Calculated properties

Crystal, Space group, Case, Functional, Remark, Result
Fe2Rb4S5, P-1, "neutral Rb vacancy (next to 6 S), 44-atom host supercell", DFT (r2SCAN), not the ground state; doubtful: the cell isn't fully relaxed, density of states within about 0.4 eV of the Fermi level 0.350 states/eV per atom; spin polarisation near the Fermi level 55.83 %; net spin moment of the cell 33 μB; largest spin moment on one atom 3.569 μB
C5Si2TiW2, R3m, "Ge on the Si site (site 2 of 2), substitution level 1/8", hybrid DFT (HSE06), doubtful: the cell isn't fully relaxed, density of states within about 0.4 eV of the Fermi level 0.273 states/eV per atom
C5V2Zr3, C2/m, "Ge on the C site (next to 3 V and 3 Zr), substitution level 1/15", r2SCAN+D3(BJ), -, density of states within about 0.4 eV of the Fermi level 0.301 states/eV per atom
Ta2MoAlN2, P4/nmm, "neutral Ta vacancy (site 2 of 2), 48-atom cell", DFT (PBEsol), -, density of states within about 0.4 eV of the Fermi level 0.261 states/eV per atom